Relaxed structures from a DFT study of Al(C2H5)2(dmap) adsorbed on Al/Cu-terminated θ-CuAl2(101)

They can include metastable forms and reference structures, such as a clean host or a free molecule. Learned potentials proposed many of the starting structures, and made any amorphous part.

A slab (Al65C9Cu32H22NO), relaxed in rev-vdW-DF2 with the first 40 atoms held:
130
Lattice="14.366 0 0 -5.9777 13.0633 0 0 0 25" pbc="T T F"
Al 4.841 0.175 6
Al 9.481 1.808 6
Al -0.245 3.441 6
Al 4.395 5.074 6
Al 9.035 6.707 6
Al -0.691 8.339 6
Al 3.949 9.972 6
Al 8.589 11.605 6
Cu 0.677 1.055 6.348
Cu 5.317 2.688 6.348
Cu 9.958 4.321 6.348
Cu 0.232 5.954 6.348
Cu 4.872 7.587 6.348
Cu 9.512 9.22 6.348
Cu -0.214 10.852 6.348
Cu 4.426 12.485 6.348
Al 12.49 0.901 6.696
Al 2.764 2.534 6.696
Al 7.404 4.167 6.696
Al -2.322 5.8 6.696
Al 2.318 7.433 6.696
Al 6.958 9.066 6.696
Al -2.768 10.699 6.696
Al 1.872 12.332 6.696
Al 7.045 1.556 7.896
Al 11.685 3.189 7.896
Al 1.959 4.822 7.896
Al 6.599 6.455 7.896
Al -3.127 8.088 7.896
Al 1.513 9.721 7.896
Al 6.153 11.353 7.896
Al -3.573 12.986 7.896
Cu 4.492 1.402 8.244
Cu 9.132 3.035 8.244
Cu -0.594 4.668 8.244
Cu 4.046 6.301 8.244
Cu 8.686 7.934 8.244
Cu -1.04 9.567 8.244
Cu 3.6 11.2 8.244
Cu 8.24 12.833 8.244
Al 10.042 0.642 8.584
Al 0.316 2.278 8.588
Al 4.94 3.91 8.575
Al 9.59 5.55 8.588
Al -0.141 7.165 8.604
Al 4.511 8.802 8.594
Al 9.159 10.454 8.583
Al -0.582 12.07 8.589
Al 7.385 4.106 9.716
Al 6.953 9.039 9.736
Al 12.476 0.852 9.766
Al 2.739 2.491 9.782
Al -2.339 5.752 9.763
Al 2.292 7.384 9.752
Al -2.786 10.64 9.78
Al 1.856 12.277 9.763
Cu 3.636 0.088 10.145
Cu 8.28 1.716 10.139
Cu -1.444 3.366 10.147
Cu 2.735 9.896 10.132
Cu 7.386 11.53 10.139
Cu 3.193 5.003 10.152
Cu 7.826 6.661 10.197
Cu -1.886 8.254 10.157
Al 5.728 1.501 10.511
Al 10.371 3.14 10.5
Al 0.661 4.808 10.548
Al 5.267 6.42 10.508
Al 9.932 8.066 10.511
Al 0.195 9.672 10.515
Al 4.829 11.349 10.489
Al -4.901 12.942 10.507
Al 0.256 2.227 11.613
Al 4.879 3.82 11.616
Al 9.537 5.465 11.603
Al 4.415 8.785 11.603
Al 9.967 0.587 11.662
Al -0.145 7.099 11.686
Al 9.053 10.371 11.675
Al -0.653 11.999 11.652
Cu 7.439 0.33 12.035
Cu 12.087 1.973 12.034
Cu 6.99 5.203 11.95
Cu -2.719 6.875 12.043
Cu 1.918 8.495 12.023
Cu 6.535 10.147 11.995
Cu -3.191 11.777 12.046
Cu 2.384 3.63 12.068
Al 2.732 1.21 12.339
Al 7.432 2.842 12.321
Al 12.026 4.475 12.343
Al 2.659 6.18 12.421
Al 6.813 7.757 12.43
Al -2.772 9.379 12.357
Al 1.875 10.994 12.352
Al 6.509 12.637 12.353
O 3.554 5.913 14.036
H -0.086 4.601 14.205
H 4.234 7.835 14.175
H 5.921 5.583 14.422
Al 3.113 4.082 14.458
H 8.233 5.982 14.508
N 6.75 7.499 14.585
H 8.871 7.653 14.585
H 5.63 3.377 14.725
C 4.259 6.923 14.804
H 4.53 2.05 14.996
C 5.725 6.494 15.012
C 8.091 6.974 14.96
H 5.594 9.248 14.974
H 7.35 9.489 14.963
H 0.569 5.989 15.082
C 4.685 3.12 15.236
C 0.3 4.923 15.189
C 6.551 8.799 15.268
C 1.493 4.066 15.617
H 1.179 3.008 15.71
H -0.546 4.874 15.896
H 2.485 7.514 15.885
H 5.909 6.255 16.076
H 8.172 6.894 16.057
C 3.515 7.198 16.1
H 6.581 8.657 16.362
H 1.823 4.361 16.632
H 3.483 6.298 16.733
H 4.013 7.998 16.669
C 4.848 3.271 16.758
H 5.691 2.677 17.149
H 5.031 4.317 17.058
H 3.944 2.944 17.296

A slab (Al65C9Cu32H22NO), relaxed in rev-vdW-DF2 with the first 40 atoms held:
130
Lattice="14.366 0 0 -5.9777 13.0633 0 0 0 25" pbc="T T F"
Al 4.841 0.175 6
Al 9.481 1.808 6
Al -0.245 3.441 6
Al 4.395 5.074 6
Al 9.035 6.707 6
Al -0.691 8.339 6
Al 3.949 9.972 6
Al 8.589 11.605 6
Cu 0.677 1.055 6.348
Cu 5.317 2.688 6.348
Cu 9.958 4.321 6.348
Cu 0.232 5.954 6.348
Cu 4.872 7.587 6.348
Cu 9.512 9.22 6.348
Cu -0.214 10.852 6.348
Cu 4.426 12.485 6.348
Al 12.49 0.901 6.696
Al 2.764 2.534 6.696
Al 7.404 4.167 6.696
Al -2.322 5.8 6.696
Al 2.318 7.433 6.696
Al 6.958 9.066 6.696
Al -2.768 10.699 6.696
Al 1.872 12.332 6.696
Al 7.045 1.556 7.896
Al 11.685 3.189 7.896
Al 1.959 4.822 7.896
Al 6.599 6.455 7.896
Al -3.127 8.088 7.896
Al 1.513 9.721 7.896
Al 6.153 11.353 7.896
Al -3.573 12.986 7.896
Cu 4.492 1.402 8.244
Cu 9.132 3.035 8.244
Cu -0.594 4.668 8.244
Cu 4.046 6.301 8.244
Cu 8.686 7.934 8.244
Cu -1.04 9.567 8.244
Cu 3.6 11.2 8.244
Cu 8.24 12.833 8.244
Al 10.025 0.653 8.588
Al 0.312 2.278 8.582
Al 4.947 3.901 8.593
Al 9.603 5.551 8.583
Al -0.139 7.172 8.589
Al 4.505 8.808 8.586
Al 9.148 10.44 8.585
Al -0.595 12.073 8.581
Al 7.388 4.148 9.724
Al 1.849 12.27 9.725
Al 12.471 0.852 9.752
Al 2.741 2.479 9.76
Al -2.339 5.75 9.77
Al 2.296 7.381 9.76
Al 6.944 9.021 9.758
Al -2.789 10.644 9.77
Cu 3.631 0.092 10.147
Cu -1.448 3.362 10.142
Cu 7.838 6.637 10.133
Cu -1.9 8.257 10.149
Cu 2.745 9.883 10.144
Cu 7.388 11.525 10.146
Cu 8.27 1.772 10.207
Cu 3.189 4.997 10.153
Al 5.718 1.522 10.527
Al 10.369 3.181 10.509
Al 0.633 4.791 10.502
Al 5.28 6.444 10.493
Al 9.917 8.052 10.511
Al 0.188 9.676 10.507
Al 4.844 11.287 10.498
Al -4.897 12.951 10.507
Al 9.994 0.555 11.56
Al 0.238 2.217 11.643
Al 4.921 3.858 11.581
Al 9.074 10.374 11.649
Al -0.66 11.997 11.633
Al 9.497 5.48 11.681
Al -0.217 7.107 11.652
Al 4.431 8.744 11.663
Cu 7.439 0.303 11.954
Cu 12.08 1.977 12.023
Cu 2.353 3.607 12.022
Cu 6.988 5.269 11.993
Cu -2.747 6.875 12.043
Cu 1.898 8.502 12.035
Cu 6.547 10.14 12.037
Cu -3.186 11.771 12.043
Al 2.739 1.209 12.337
Al 12.048 4.484 12.349
Al 2.3 6.113 12.339
Al 6.976 7.754 12.338
Al 1.87 10.997 12.335
Al 6.514 12.647 12.336
Al 7.446 2.92 12.427
Al -2.772 9.377 12.356
H 10.145 1.914 14.164
H 4.319 4.031 14.249
H 7.945 0.745 14.334
O 7.566 2.778 14.317
H 5.102 5.59 14.383
H 5.51 1.2 14.562
C 8.158 1.615 14.986
C 4.865 4.679 14.962
C 9.654 1.788 15.142
H 9.435 5.193 15.206
H 8.264 6.509 15.303
Al 6.586 3.869 15.489
H 10.092 0.896 15.618
C 5.16 1.3 15.6
H 4.199 1.831 15.595
H 9.883 2.671 15.759
H 3.047 5.616 15.772
C 8.804 5.763 15.909
H 5.025 0.293 16.029
C 3.925 5.049 16.125
C 7.481 1.418 16.357
N 6.148 2.072 16.399
H 7.387 0.34 16.583
H 3.531 4.159 16.642
H 9.482 6.316 16.578
C 7.83 4.846 16.677
H 4.429 5.672 16.882
H 8.093 1.881 17.144
H 8.414 4.158 17.318
H 7.239 5.46 17.383
C 5.683 2.19 17.8
H 4.696 2.669 17.813
H 5.606 1.195 18.268
H 6.389 2.808 18.369

A slab (Al65C9Cu32H22NO), relaxed in rev-vdW-DF2 with the first 40 atoms held:
130
Lattice="14.366 0 0 -5.9777 13.0633 0 0 0 25" pbc="T T F"
Al 4.841 0.175 6
Al 9.481 1.808 6
Al -0.245 3.441 6
Al 4.395 5.074 6
Al 9.035 6.707 6
Al -0.691 8.339 6
Al 3.949 9.972 6
Al 8.589 11.605 6
Cu 0.677 1.055 6.348
Cu 5.317 2.688 6.348
Cu 9.958 4.321 6.348
Cu 0.232 5.954 6.348
Cu 4.872 7.587 6.348
Cu 9.512 9.22 6.348
Cu -0.214 10.852 6.348
Cu 4.426 12.485 6.348
Al 12.49 0.901 6.696
Al 2.764 2.534 6.696
Al 7.404 4.167 6.696
Al -2.322 5.8 6.696
Al 2.318 7.433 6.696
Al 6.958 9.066 6.696
Al -2.768 10.699 6.696
Al 1.872 12.332 6.696
Al 7.045 1.556 7.896
Al 11.685 3.189 7.896
Al 1.959 4.822 7.896
Al 6.599 6.455 7.896
Al -3.127 8.088 7.896
Al 1.513 9.721 7.896
Al 6.153 11.353 7.896
Al -3.573 12.986 7.896
Cu 4.492 1.402 8.244
Cu 9.132 3.035 8.244
Cu -0.594 4.668 8.244
Cu 4.046 6.301 8.244
Cu 8.686 7.934 8.244
Cu -1.04 9.567 8.244
Cu 3.6 11.2 8.244
Cu 8.24 12.833 8.244
Al 10.033 0.641 8.589
Al 0.31 2.276 8.586
Al 4.954 3.909 8.585
Al 9.577 5.542 8.581
Al -0.146 7.184 8.588
Al 4.506 8.81 8.583
Al 9.14 10.433 8.593
Al -0.567 12.082 8.582
Al -2.346 5.739 9.726
Al -2.784 10.679 9.722
Al 12.468 0.849 9.761
Al 2.75 2.491 9.756
Al 7.383 4.113 9.771
Al 2.299 7.385 9.754
Al 6.935 9.011 9.761
Al 1.855 12.281 9.771
Cu 3.645 0.106 10.13
Cu 8.272 1.725 10.149
Cu -1.449 3.352 10.144
Cu 3.195 4.994 10.146
Cu 7.825 6.624 10.147
Cu 2.746 9.893 10.143
Cu -1.902 8.303 10.206
Cu 7.383 11.529 10.153
Al 5.724 1.52 10.511
Al 10.36 3.146 10.508
Al 0.65 4.758 10.498
Al 5.275 6.42 10.508
Al 9.911 8.055 10.526
Al 0.198 9.711 10.509
Al 4.827 11.322 10.502
Al -4.892 12.976 10.493
Al 4.88 3.843 11.649
Al 9.512 5.468 11.634
Al -0.179 7.087 11.564
Al 4.432 8.749 11.643
Al 9.114 10.389 11.583
Al 9.956 0.576 11.651
Al 0.239 2.213 11.662
Al -0.673 12.012 11.679
Cu 7.425 0.344 12.043
Cu 12.071 1.972 12.035
Cu 2.353 3.61 12.037
Cu 6.986 5.24 12.043
Cu -2.734 6.838 11.957
Cu 1.907 8.51 12.025
Cu 6.548 10.14 12.025
Cu -3.18 11.801 11.988
Al 2.79 1.226 12.333
Al 12.043 4.469 12.335
Al 2.321 6.116 12.336
Al 6.934 7.742 12.338
Al 6.493 12.645 12.34
Al 7.399 2.845 12.357
Al -2.727 9.452 12.424
Al 1.876 11.014 12.351
H -0.086 8.342 14.174
O -2.62 9.333 14.315
H 8.531 10.739 14.273
H -4.97 12.258 14.332
H -2.341 7.285 14.374
H 9.613 7.87 14.602
C 9.13 11.38 14.95
C -2.083 8.157 15.007
C -0.579 8.261 15.155
H -0.605 11.639 15.152
H -1.692 13.028 15.195
Al -3.542 10.503 15.46
C 9.276 8.009 15.639
H 8.342 8.586 15.629
H -0.185 7.359 15.65
H -0.306 9.144 15.752
C -1.205 12.27 15.83
H 7.396 12.45 15.778
H 9.094 7.019 16.091
C 8.248 11.841 16.125
C -2.763 8.026 16.384
N 10.306 8.748 16.416
H -0.498 12.802 16.487
H -2.909 6.96 16.637
C -2.24 11.441 16.619
H 7.815 10.992 16.68
H -5.556 12.454 16.849
H -2.124 8.477 17.158
H -1.703 10.74 17.286
H -2.796 12.113 17.3
C 9.855 8.921 17.815
H 8.893 9.447 17.822
H 9.734 7.942 18.307
H -3.772 9.518 18.366

A slab (Al65C9Cu32H22NO), relaxed in rev-vdW-DF2 with the first 40 atoms held:
130
Lattice="14.366 0 0 -5.9777 13.0633 0 0 0 25" pbc="T T F"
Al 4.841 0.175 6
Al 9.481 1.808 6
Al -0.245 3.441 6
Al 4.395 5.074 6
Al 9.035 6.707 6
Al -0.691 8.339 6
Al 3.949 9.972 6
Al 8.589 11.605 6
Cu 0.677 1.055 6.348
Cu 5.317 2.688 6.348
Cu 9.958 4.321 6.348
Cu 0.232 5.954 6.348
Cu 4.872 7.587 6.348
Cu 9.512 9.22 6.348
Cu -0.214 10.852 6.348
Cu 4.426 12.485 6.348
Al 12.49 0.901 6.696
Al 2.764 2.534 6.696
Al 7.404 4.167 6.696
Al -2.322 5.8 6.696
Al 2.318 7.433 6.696
Al 6.958 9.066 6.696
Al -2.768 10.699 6.696
Al 1.872 12.332 6.696
Al 7.045 1.556 7.896
Al 11.685 3.189 7.896
Al 1.959 4.822 7.896
Al 6.599 6.455 7.896
Al -3.127 8.088 7.896
Al 1.513 9.721 7.896
Al 6.153 11.353 7.896
Al -3.573 12.986 7.896
Cu 4.492 1.402 8.244
Cu 9.132 3.035 8.244
Cu -0.594 4.668 8.244
Cu 4.046 6.301 8.244
Cu 8.686 7.934 8.244
Cu -1.04 9.567 8.244
Cu 3.6 11.2 8.244
Cu 8.24 12.833 8.244
Al 10.034 0.642 8.588
Al 0.308 2.276 8.583
Al 4.931 3.911 8.578
Al 9.579 5.551 8.589
Al -0.134 7.176 8.58
Al 4.503 8.796 8.608
Al 9.155 10.449 8.583
Al -0.581 12.071 8.591
Al 7.38 4.099 9.713
Al 6.944 9.057 9.724
Al 12.472 0.86 9.762
Al 2.739 2.478 9.765
Al -2.34 5.753 9.759
Al 2.292 7.382 9.762
Al -2.784 10.652 9.763
Al 1.856 12.273 9.767
Cu 3.634 0.091 10.148
Cu 8.274 1.717 10.145
Cu -1.451 3.362 10.148
Cu -1.893 8.258 10.139
Cu 7.388 11.545 10.131
Cu 3.184 4.997 10.156
Cu 7.822 6.668 10.203
Cu 2.748 9.889 10.152
Al 5.727 1.493 10.503
Al 10.372 3.124 10.499
Al 0.627 4.789 10.5
Al 5.266 6.434 10.53
Al 9.926 8.076 10.505
Al 0.197 9.683 10.507
Al 4.831 11.347 10.492
Al -4.893 12.959 10.507
Al 4.871 3.817 11.604
Al 9.551 5.456 11.553
Al -0.213 7.117 11.644
Al 9.06 10.385 11.644
Al 9.96 0.583 11.665
Al 0.233 2.21 11.651
Al 4.457 8.773 11.66
Al -0.658 11.996 11.654
Cu 7 5.181 11.941
Cu 7.433 0.325 12.04
Cu 12.073 1.981 12.042
Cu 2.335 3.604 12.031
Cu -2.735 6.882 12.036
Cu 1.913 8.506 12.039
Cu 6.533 10.191 11.996
Cu -3.192 11.779 12.039
Al 7.39 2.815 12.332
Al 12.039 4.485 12.345
Al 2.261 6.104 12.334
Al -2.733 9.393 12.328
Al 2.76 1.216 12.356
Al 7 7.838 12.352
Al 1.883 11.004 12.353
Al 6.525 12.66 12.352
H 9.382 7.454 13.764
H 4.287 6.265 14.052
O 7.336 7.527 14.188
H 5.221 4.845 14.455
H 8.888 5.395 14.688
C 8.727 7.523 14.656
H 8.95 9.664 14.695
C 4.782 5.754 14.906
H 5.184 9.927 15.093
C 8.899 6.214 15.425
C 9.054 8.814 15.387
H 7.224 4.133 15.451
H 2.932 4.727 15.511
Al 6.163 7.002 15.536
H 3.799 8.889 15.459
H 10.097 8.789 15.738
C 3.713 5.374 15.944
C 4.647 9.428 15.917
H 9.861 6.179 15.964
H 8.389 9 16.24
C 7.476 4.514 16.449
N 7.757 5.974 16.372
H 3.21 6.265 16.353
H 4.216 10.221 16.55
C 5.576 8.479 16.706
H 8.361 3.978 16.831
H 4.144 4.827 16.8
H 6.628 4.341 17.125
H 6.398 9.063 17.154
H 5.018 8.054 17.562
C 8.075 6.465 17.738
H 8.332 7.528 17.71
H 8.923 5.896 18.153
H 7.198 6.332 18.385
